formula  space group  system  method  remark  result  observed
orthorhombic ordered YSc0.5In0.5N2  #25  -  vdW-DF3-opt2  -  electron effective mass 0.26 m_e  -
orthorhombic NaC  #71  (010) face, 10.8 Å thick  PBEsol  -  electron affinity (EA) 2.03 eV  -
AuAlS2  C2/c  (001) surface, 11.7 Å film  r²SCAN  -  surface energy σ 0.36 J/m2  -
tetragonal Hf2ZrPd9  #123  neutral zirconium on the hafnium site (Zr_Hf), simulation box of 24 atoms  optB88-vdW  doubtful: the average over energy may be far from the value at the Fermi level itself, and can even change the other way  average DOS within approximately ±0.4 eV of the Fermi level 0.699 states/eV per atom  -
tetragonal ZrIn3  #139  (100) face, 8.4 Å thick  r2SCAN+SOC  -  electron work function 4.20 eV  -
orthorhombic Sc2CuSi3  #69  titanium at the scandium position (Ti_Sc) (next to 2 Cu and 10 Si), 1/12 substitution  HSEsol  -  average DOS within approximately ±0.4 eV of the Fermi level 0.258 states/eV per atom  -
monoclinic ordered W0.25Mo0.75S0.5Se1.5  #6  chromium at the molybdenum position (Cr_Mo) (site 2 of 3), 1/6 substitution  HSE06  -  calculated largest gap near EF 1.246 eV; calculated HOMO-LUMO gap 1.246 eV  -
tetragonal Pd9ZnBi2  #123  -  PBEsol  -  formation enthalpy -0.30 eV per atom  -
B6PAs3Sb2  P3m1  Si substituting for As (site 1 of 3), 1 in 12  PET-OMat-S (machine-learned potential)  -  substitution energy E_sub 0.28 eV  -
orthorhombic Zr2TiPt4Si4  #71  -  LAK  -  average DOS within approximately ±0.4 eV of the Fermi level 0.317 states/eV per atom  -
tetragonal Sr3Mg2  #123  -  PBEsol  -  average DOS within approximately ±0.2 eV of the Fermi level 0.973 states/eV per atom; Hill-averaged shear modulus GH 11.68 GPa; E_VRH 28.84 GPa; C11 27.71 GPa; C12 13.36 GPa; C13 13.40 GPa  -
TaIr  I41/amd  (101) surface, 10.6 Å film  PBEsol  -  surface energy σ 3.34 J/m2  -
ZrCl  -  neutral vacancy on the chlorine sublattice (V_Cl) in a sheet, simulation box of 36 atoms  SOGGA  -  average DOS within approximately ±0.4 eV of the Fermi level 0.516 states/eV per atom  -
Y2Pt3PdGa2  P3m1  neutral Ga interstitial, 32-atom cell  HISS  -  average DOS within approximately ±0.4 eV of the Fermi level 0.365 states/eV per atom  -
zeta′-Au5Sn  -  lutetium at the gold position (Lu_Au) (next to 10 Au and 2 Sn), 1/20 substitution  r²SCAN  -  average DOS within approximately ±0.4 eV of the Fermi level 0.305 states/eV per atom  -
hexagonal PbS  #194  bismuth at the lead position (Bi_Pb), 1/18 substitution  r²SCAN  -  calculated largest gap near EF 0.250 eV; calculated HOMO-LUMO gap 0.000 eV  undoped PbS (cubic, Fm-3m): band gap = 0.41 eV (298 K)
monoclinic Sc6As2S  #12  (110) face, 14.1 Å thick  LDA  -  electron work function 3.54 eV  -
LuNiIn2  Cmcm  -  SOGGA  -  average DOS within approximately ±0.4 eV of the Fermi level 0.423 states/eV per atom  -
Ag2Cu2In  R-3m  (10-11) surface, 10.0 Å film  r2SCAN+D4  doubtful: it includes the strain energy of another functional's geometry  surface energy σ 0.72 J/m2  -
tetragonal TaCo3  #139  iridium at the cobalt position (Ir_Co) (site 3 of 3), 1/24 substitution  PBEsol  -  average DOS within approximately ±0.4 eV of the Fermi level 1.227 states/eV per atom  -
tetragonal Pb4GeTe5  #79  -  PBEsol  without LO-TO splitting  highest phonon wavenumber at q = 0 (without LO–TO splitting) 126 cm⁻¹  -
trigonal Pt2InS3  #164  -  SevenNet-l3i5 (machine-learned potential)  -  K0 44 GPa  -
Cr3W3B8  P-1  -  PBEsol+DMFT  -  largest paramagnetic-state d-shell local moment at long times 0.428 μ_B; largest instantaneous d-electron local moment 1.988 μ_B; quasiparticle mass enhancement 1/Z 1.300  -
hexagonal VNiGa  #194  (11-20) face, 8.2 Å thick  WC  -  electron work function 4.96 eV  -
Sr4Ni2AgAuAl8  Cm  -  PBEsol  -  average volume per atom 21.6 Å³ per atom  -
TiSnPtS6  Cm  -  HSEsol  doubtful  electron effective mass 0.70 m_e  -
Ta7W  P-4m2  -  PET-OMAD-S (machine-learned potential)  -  average volume per atom 17.7 Å³ per atom  -
La4MnOS6  P63mc  neutral S vacancy (3-fold site), 24-atom cell  PBEsol  not the ground state  total spin magnetic moment of the cell 8 μ_B; highest spin magnetic moment among all atomic sites 3.865 μ_B  -
rhombohedral ScZrP2  #166  (11-20) face, 7.4 Å thick  r2SCAN+SOC  -  electron work function 3.96 eV  -
LiPoO2Br  P21/m  (010) surface, 8.2 Å film  HSE06  -  electron affinity (EA) 3.29 eV  -
triclinic RuCo3Ni2Cu2  #2  -  SevenNet-l3i5 (machine-learned potential)  -  average volume per atom 11.5 Å³ per atom  -
tetragonal Ag6ZnGa  #123  cadmium at the gallium position (Cd_Ga), 1/4 substitution  r2SCAN+SOC  -  substitution energy E_sub -0.26 eV  -